At the PBEsol at r²SCAN's lattice level, Li substituting for Ga (Li_{Ga}) in β-gallium(III) oxide (charge +1, at a 4-fold site of Ga, Cs symmetry, atom: the defect's Li, with 4 O as neighbours) (remark: the ground state's spin is unsure) shows a highest local vibrational mode (LVM) frequency with only this atom allowed to move of 494 cm^-1.

According to r²SCAN, C substituting for O adjacent to W substituting for Hf (C_{O}–W_{Hf}) in HfZrO4 (HZO) [Pc, no. 7] (polar orthorhombic phase, Hf and Zr in alternate (001) planes, charge -2, at a 4-fold site of O, C1 symmetry, atom: the defect's C, with 1 W, 2 Zr, 1 Hf and 4 O as neighbours) has a highest local vibrational mode (LVM) frequency with only this atom allowed to move of 898 cm^-1, a single-atom vibrational frequency along the axis of intermediate stiffness with all other atoms frozen of 629 cm^-1 and a ν̃_E (softest axis, all other atoms fixed) of 567 cm^-1.

According to r²SCAN, C substituting for O adjacent to La substituting for Zr (C_{O}–La_{Zr}) in baddeleyite (zirconium dioxide) (charge +3, at a 3-fold site of O, C1 symmetry, atom: the defect's C, with 2 O and 2 Zr as neighbours) (remark: the structure may be metastable in r2SCAN) has a highest local vibrational mode (LVM) frequency with only this atom allowed to move of 1059 cm^-1, a single-atom vibrational frequency along the axis of intermediate stiffness with all other atoms frozen of 985 cm^-1 and a ν̃_E (softest axis, all other atoms fixed) of 523 cm^-1.